Simulation summary

Task: estimate the r²SCAN+rVV10 result for Al substituting for Ge (AlGe) (site 6 of 8) in Ge4Si3 (space group #8) (1 in 24) (remark: doubtful).
Answer: energy of substitution 0.37 eV

Q: What does GGA-PBEsol give for Al substituting for Ga (AlGa) in SnGaAuZr (space group #47) (1 in 8)?
A: The energy of substitution is -0.06 eV.

Q: What does MACE-MPA-0 (machine-learned potential) give for Cr substituting for Mo (CrMo) (site 2 of 2) in MoTiC (space group #160) (1 in 8)?
A: The energy of substitution is 0.42 eV.

Q: What does HSE give for In substituting for Mg (InMg) (site 1 of 3) in Mg5CaAs4 (space group #164) (1 in 35) (remark: doubtful: it includes the strain energy of another functional's geometry)?
A: The energy of substitution is 1.79 eV.

Q: What does GGA-PBEsol give for Zr substituting for Pd in B2 PdAl (space group Pm-3m) (1 in 16) (remark: doubtful)?
A: The energy of substitution is 2.07 eV.

Task: estimate the r²SCAN result for Ga substituting for Si (GaSi) in SiBi3S6 (space group #36) (1 in 4).
Answer: energy of substitution -0.83 eV

Task: estimate the HSE result for Nb substituting for Ge (NbGe) in chalcopyrite magnesium germanium diphosphide (1 in 8) (remark: doubtful: it includes the strain energy of another functional's geometry).
Answer: energy of substitution 0.25 eV

Q: What does SevenNet-0 (machine-learned potential) give for Bi substituting for As (BiAs) in Ga3PAsSb (space group #115) (1 in 4)?
A: The energy of substitution is 1.04 eV.